HSE06 hybrid DFT run on sapphire (Al2O3), Pb_Al center, charge 0, spin 1/2, about C3 symmetry, nucleus: Al with 6 O at 1.83 to 2.01 Å, 3.37 Å from the atom with the most spin, mean of 3 alike finished: quadrupole coupling eQVzz/h of ²⁷Al = -6.17 MHz, field-gradient asymmetry η = 0.28, net spin on the atom (in its Voronoi cell) = 0.000 electrons
r²SCAN on HSE06 geometries run on 2H-AlN, Ta_Al center, charge -1, spin 3/2, about Cs symmetry, nucleus: Al with 4 N at 1.82 to 1.90 Å, 3.21 Å from the atom with the most spin, mean of 2 alike (remark: sensitive to the k-mesh) finished: quadrupole coupling eQVzz/h of ²⁷Al = -3.54 MHz, net spin on the atom (in its Voronoi cell) = 0.023 electrons